Computed values

## trigonal HfSn₃S₆Se₂ [No. 156]
SOGGA results
average electron effective mass: 0.50 m_0

## orthorhombic zirconium ruthenium silicide ZrRuSi [No. 62], -1.2% uniaxial strain along [001]
SevenNet-0 (machine-learned potential) results
strain-induced change in total energy: 0.615 meV per atom
uniaxial stress (tension positive): -0.989 GPa

## monoclinic intermetallic Ca₂Pd₂Sn₃Pb [No. 8], on the lattice of Ca2Pd2Sn3Ge
PBEsol results
mean density of states in a window of roughly ±0.2 eV centred on E_F: 0.353 states/eV per atom

## trigonal intermetallic VWZn [No. 156]
MS-PBEl results
mean density of states in a window of roughly ±0.2 eV centred on E_F: 0.730 states/eV per atom
Fermi-surface average of v_F: 3.062 10⁵ m/s

## hexagonal barium zirconium arsenide BaZrAs₂ [No. 194], +1% biaxial strain in the (10-10) plane, other dimensions held
HSE06 results
calculated bandgap energy: 0.0 eV

## monoclinic thallium telluride TlTe₂ [No. 12]
WC results
mean density of states in a window of roughly ±0.2 eV centred on E_F: 0.188 states/eV per atom

## hexagonal Ge₂Bi₂Te₅, -1.6% biaxial strain in the (0001) plane
r²SCAN+rVV10 results
a-axis length: 4.236 Å
length of lattice vector c: 17.75 Å
crystallographic density D_x: 7.231 g/cm3
average nearest-neighbor distance ⟨d_NN⟩: 2.994 Å
shortest bond length from Bi to its first coordination sphere: 3.032 Å
longest Bi–neighbour distance in the first coordination sphere: 3.255 Å
expt.: unstrained Ge2Bi2Te5 (trigonal, P-3m1): a = 4.299, c = 17.335 Å (XRD), density 7.28 g/cm³ (87 K, from X-ray cell)

## HfSnS2Te2 [P-3m1]
rev-vdW-DF2 results
atomic volume: 26 Å³ per atom

## SrCaPb2Te4 [P2/m]
PBEsol results
atomic volume: 34 Å³ per atom

## tetragonal potassium gold phosphide KAu₂P [No. 122]
PBEsol results
hole eff. mass (directional harmonic avg.): 0.183 m_0
second-order elastic constant C11: 39.95 GPa
second-order elastic constant C12: 14.16 GPa
second-order elastic constant C13: 40.55 GPa
second-order elastic constant C33: 118.6 GPa

## cubic Lu₄AsP₃ [No. 221]
r2SCAN results
K_0: 92 GPa

## monoclinic intermetallic TiW₅ [No. 12]
PET-OMAD-S (machine-learned potential) results
K_0: 254 GPa

## triclinic MnGa₂S₂Se₂ [No. 1]
r2SCAN results
net magnetic moment μ: 0.7 μ_B/atom

## monoclinic CdBH₅ [No. 15]
HSE06 results
average electron effective mass: 0.60 m_0

## tetragonal Ca₂HfGeO₆ [No. 87]
LDA results
formation energy: -3.2 eV per atom

## rhombohedral AgNi₂IO₆ [No. 146], -1% biaxial strain in the (0001) plane
HSE06 results
remark: not the ground state
atomic volume: 11 Å³ per atom